At the r²SCAN+rVV10 level, P63/mmc Co(0001) on a R-3m NaN3(01-12) substrate shows a shortest distance across of 2.15 Å and an interface dipole of 2.00 eV.
At the r²SCAN+rVV10 level, P63/mmc PtSb(10-10) on an Amm2 BaTiO3(010) substrate shows a shortest distance across of 2.37 Å and an interface dipole of 0.571 eV.
According to r²SCAN+rVV10, Pnnm NiSb2(010) on a Fm-3m K2Te(111) substrate, coincidence cell 2 has a shortest distance across of 3.20 Å and an interface dipole of 2.39 eV.
At the r²SCAN+rVV10 level, Fm-3m Al(100) on I41/amd TiO2(101) shows a shortest distance across of 1.78 Å and an interface dipole of -0.754 eV.
According to r²SCAN+rVV10, Imm2 Cu2SnTe3(010) on a Fm-3m MgO(100) substrate has a shortest distance across of 2.98 Å and an interface dipole of 0.325 eV.
At the r²SCAN+rVV10 level, P63/mmc V2AlC(0001) on a P-4m2 AlGaAs2(100) [zincblende (110)] substrate shows a shortest distance across of 2.35 Å and an interface dipole of 0.538 eV.
At the r²SCAN+rVV10 level, Fm-3m CaF2(110) on Cmcm InPO4(001) shows a shortest distance across of 2.07 Å and an interface dipole of -1.64 eV.
At the r²SCAN+rVV10 level, Fm-3m TiN(100) on Fm-3m Li3Sb(100) shows a shortest distance across of 1.96 Å and an interface dipole of 0.432 eV.
At the r²SCAN+rVV10 level, Fm-3m Pt(111) on F-43m CdS(111)A shows a shortest distance across of 2.23 Å and an interface dipole of 0.161 eV.
According to r²SCAN+rVV10, Fm-3m Ir(111) on a P3221 SiO2(01-11) substrate, coincidence cell 2 has a shortest distance across of 1.96 Å and an interface dipole of -0.0922 eV.
According to r²SCAN+rVV10, P63/mmc Ru(0001) on R-3m CdCl2(0001), fit 2 has a shortest distance across of 2.51 Å and an interface dipole of 0.551 eV.
At the r²SCAN+rVV10 level, P63/mmc Co(10-10) on a P4/nmm NdOBr(001) substrate shows a shortest distance across of 2.55 Å and an interface dipole of 1.20 eV.
According to r²SCAN+rVV10, Fm-3m ScS(100) on a Fm-3m MgS(100) substrate, coincidence cell 2 has a shortest distance across of 3.11 Å and an interface dipole of -0.0358 eV.
According to r²SCAN+rVV10, Fm-3m ThN(100) on a Fm-3m CaSe(100) substrate has a shortest distance across of 2.53 Å and an interface dipole of -0.0120 eV.
At the r²SCAN+rVV10 level, Fm-3m YSb(100) on a Fm-3m KCl(100) substrate shows a shortest distance across of 3.04 Å and an interface dipole of 2.41 eV.
According to r²SCAN+rVV10, Fm-3m ThP(100) on an I41/a BaWO4(001) substrate has a shortest distance across of 2.41 Å and an interface dipole of 0.0619 eV.
According to r²SCAN+rVV10, Pmmn TaNi3(001) on Fm-3m K2Te(111) has a shortest distance across of 2.64 Å and an interface dipole of 3.43 eV.
At the r²SCAN+rVV10 level, P63/mmc Ta2AlC(0001) on a P63mc AlN(10-10) substrate, coincidence cell 4 shows a shortest distance across of 2.17 Å and an interface dipole of 1.56 eV.
According to r²SCAN+rVV10, P63/mcm Ti5Si3(0001) on a P42/nmc ZrO2(101) substrate has a shortest distance across of 2.03 Å and an interface dipole of -0.981 eV.
According to r²SCAN+rVV10, P6/mmm YCu5(10-10) on a P63mc GaN(10-10) substrate has a shortest distance across of 2.36 Å and an interface dipole of -0.772 eV.
According to r²SCAN+rVV10, Pbam Y4C5(110) on a Fd-3m Si(111) substrate has a shortest distance across of 1.93 Å and an interface dipole of -1.29 eV.
According to r²SCAN+rVV10, R-3c Zr3O(0001) on a Fm-3m MgO(100) substrate has a shortest distance across of 2.30 Å and an interface dipole of 2.63 eV.
At the r²SCAN+rVV10 level, Pm-3m YB6(110) on a Fm-3m CaS(100) substrate shows a shortest distance across of 2.73 Å and an interface dipole of 0.411 eV.
According to r²SCAN+rVV10, Cmcm BaPd(010) on a Fm-3m LiF(100) substrate has a shortest distance across of 3.10 Å and an interface dipole of 0.882 eV.
At the r²SCAN+rVV10 level, P6/mmm TaB2(10-12) on P42/mnm ZnF2(100) shows a shortest distance across of 2.00 Å and an interface dipole of -1.17 eV.
At the r²SCAN+rVV10 level, Fm-3m Cu(100) on a P63mc BeO(10-10) substrate shows a shortest distance across of 2.13 Å and an interface dipole of 0.677 eV.
At the r²SCAN+rVV10 level, Fm-3m Al(111) on P-3m1 MgO2H2(0001) shows a shortest distance across of 2.63 Å and an interface dipole of 0.492 eV.
According to r²SCAN+rVV10, I41/amd TiO2(112) on P-43m Cu3TaS4(100) has a shortest distance across of 1.88 Å.
According to r²SCAN+rVV10, R-3m Bi4Se3(0001) on a P42/mnm SnO2(101) substrate has a shortest distance across of 2.63 Å and an interface dipole of -1.49 eV.
At the r²SCAN+rVV10 level, P6222 CrSi2(10-10) on a F-43m SiGe(110) substrate shows a shortest distance across of 2.30 Å.
At the r²SCAN+rVV10 level, Fm-3m TbAs(100) on a Fm-3m CaS(100) substrate, coincidence cell 2 shows a shortest distance across of 2.99 Å and an interface dipole of 0.447 eV.
At the r²SCAN+rVV10 level, Pbcn Mo2C(101) on a F-43m BAs(111)B substrate, coincidence cell 2 shows a shortest distance across of 1.59 Å and an interface dipole of -0.916 eV.